With r²SCAN, we obtain for NiY2Zn (P4/mmm) an energy of formation of -0.37 eV per atom.
Calculations on K2O2Zn (Ibam) with SevenNet-0 (machine-learned potential) yield a volume of 17.5 Å³ per atom.
Calculations on HfLaN2 (R-3m) with PET-OMAD-S (machine-learned potential) yield a shear modulus (Hill average) of 93.89 GPa, a Young's modulus (Hill average) of 239.2 GPa, an elastic constant C11 of 282.7 GPa, an elastic constant C12 of 100.7 GPa, an elastic constant C13 of 128.1 GPa and an elastic constant C33 of 315.9 GPa.
With r²SCAN+D3(BJ), we obtain for HfSnS2Se2 (P-3m1) (-1.5% biaxial strain in the (0001) plane, other dimensions held) a calculated smallest direct gap of 1.491 eV.
With GFN1-xTB (tight binding), we obtain for Sn3Si7 (R3m) a volume of 24.9 Å³ per atom.
Calculations on AgSSeY (Cmm2) (+0.75% uniaxial strain along [010]) with PBEsol yield a lowest optical phonon at the zone centre (negative if imaginary) of 41.27 cm⁻¹.
Calculations on CdSe4Zn3 (R3m) (+2.4% biaxial strain in the (11-20) plane) with HSE06 yield a volume of 25.3 Å³ per atom.
Calculations on Mg5S3Te2 (I-4m2) with LAK yield a calculated band gap of 2.86 eV.